First-principles data

cubic indium sesquioxide, interstitial N atom, charge +2, spin 1/2, about C1 symmetry, nucleus: In with 5 O at 2.11 to 2.16 Å, 3.28 Å from the atom with the most spin
functional: HSE06
remark: the isotropic part lacks core polarization
isotropic ¹¹⁵In hyperfine coupling a: 39.9 MHz
axial ¹¹⁵In hyperfine coupling b (A∥ = a + 2b): 2.57 MHz

indium gallium zinc oxide (No. 10), Zn–vacancy defect pair (Zn$_\text{Ga}$–V$_\text{O}$), Ga and Zn ordered in rows, charge 0, spin 1/2, on the O site with 2 Ga and 2 Zn at a mean 1.99 Å, about Cs symmetry, nucleus: In with 6 O at 2.16 to 2.21 Å, 4.86 Å from the atom with the most spin, mean of 2 alike
functional: r²SCAN on HSE06 geometries
remark: this charge is never the stable one; the isotropic part lacks core polarization
isotropic ¹¹⁵In hyperfine coupling a: 65.3 MHz
axial ¹¹⁵In hyperfine coupling b (A∥ = a + 2b): 0.81 MHz

ZB indium monophosphide, Mg–P defect pair (Mg$_\text{In}$–P$_\text{In}$), charge 0, spin 1/2, about C1 symmetry, nucleus: In with 4 P at 2.54 to 2.61 Å, 6.43 Å from the atom with the most spin
functional: DD-PBE0 on HSE06 geometries
remark: the isotropic part lacks core polarization
isotropic ¹¹⁵In hyperfine coupling a: 128 MHz
axial ¹¹⁵In hyperfine coupling b (A∥ = a + 2b): 5.78 MHz